First-principles data

crystal, symmetry, functional, remark, result
Zr4Ti4Cu3Ag, Cm, r²SCAN, -, ρ 6.663 g/cm3; average nearest-neighbor distance ⟨d_NN⟩ 2.747 angstrom; cell length a 8.779 angstrom; b 8.759 angstrom; cell length c 5.957 angstrom; β angle of the conventional unit cell 111.5 °
Mn8Fe3NiAs4, P-43m, GGA-PBEsol, doubtful, ρ 8.839 g/cm3; average nearest-neighbor distance ⟨d_NN⟩ 2.436 angstrom; cell length a 5.660 angstrom; average distance from Fe to its 8 nearest neighbors 2.447 angstrom; average distance from Ni to its 8 nearest neighbors 2.463 angstrom
Zn3SnSi2O9, C2, HSE, -, ρ 3.990 g/cm3; average nearest-neighbor distance ⟨d_NN⟩ 1.748 angstrom; cell length a 8.197 angstrom; b 8.534 angstrom; cell length c 6.340 angstrom; β angle of the conventional unit cell 104.9 °
YTaSe4, C2/c, r²SCAN, -, ρ 6.494 g/cm3; average nearest-neighbor distance ⟨d_NN⟩ 2.564 angstrom; cell length a 8.201 angstrom; b 14.18 angstrom; cell length c 6.408 angstrom; β angle of the conventional unit cell 126.5 °
KNa3H4S4, P1, GGA-PBEsol, -, ρ 1.413 g/cm3; average nearest-neighbor distance ⟨d_NN⟩ 1.858 angstrom; cell length a 4.313 angstrom; b 7.617 angstrom; cell length c 8.601 angstrom; average distance from K to its 8 nearest neighbors 3.283 angstrom
La8Si7Ge, Cm, r²SCAN, -, ρ 5.502 g/cm3; average nearest-neighbor distance ⟨d_NN⟩ 2.835 angstrom; cell length a 12.20 angstrom; b 8.012 angstrom; cell length c 9.203 angstrom; β angle of the conventional unit cell 112.1 °
Mn3FeC4, Pmm2, r²SCAN, -, ρ 5.587 g/cm3; average nearest-neighbor distance ⟨d_NN⟩ 1.962 angstrom; cell length a 3.412 angstrom; b 3.969 angstrom; cell length c 5.898 angstrom; average distance from C to its 2 nearest neighbors 1.964 angstrom
SrCaIr3Rh, R3m, r²SCAN, -, ρ 12.10 g/cm3; average nearest-neighbor distance ⟨d_NN⟩ 2.833 angstrom; cell length a 5.344 angstrom; cell length c 13.44 angstrom; average distance from Sr to its 16 nearest neighbors 3.196 angstrom; average distance from Ca to its 16 nearest neighbors 3.195 angstrom